Calculated properties

| formula | symmetry | method | result |
|---|---|---|---|
| C15H14BrN3O4 | #4 | r2SCAN+rVV10 | electron DOS effective mass 14 mₑ; Nc at room temperature 1.3e+21 cm^-3; gap to the next-higher conduction band 0.00 eV; mdh* 20 mₑ; effective valence band density of states (300 K) 2.3e+21 cm^-3; energy separation between the two highest valence bands 0.00 eV |
| SrIrSb | #62 | DFT (r2SCAN) | ε1 at 633 nm -1.5; imaginary dielectric function ε2(633 nm) 8.9 |
| SrNi2Sn2 | #129 | DFT (r2SCAN) | ε1 at 633 nm -6.1; imaginary dielectric function ε2(633 nm) 9.8 |
| ordered Na0.5Li0.5H | #166 | DFT (r2SCAN) | ⟨q_Bader⟩(Na) 0.81 e; ⟨q_Bader⟩(Li) 0.89 e; ⟨q_Bader⟩(H) -0.85 e |